Computed values

rev-vdW-DF2 run on dissociation of adsorbed cyclo[CH₂CH₂CH₂CH₂CHCH] into cyclo[CH₂CH₂CH₂CHCHCH]* and H* on Ru(101̄5) (remark: not checked against measurements) finished: reaction energy (each species adsorbed separately) = -0.64 eV
rev-vdW-DF2 run on elementary step Mo(C₂H₄)I₃* + * → MoI₃* + C₂H₄* on Mo(110) (remark: this method puts whole depositions too far uphill; a bond is so stretched that an adsorbate may be little more than its pieces) finished: reaction energy (each species adsorbed separately) = -0.29 eV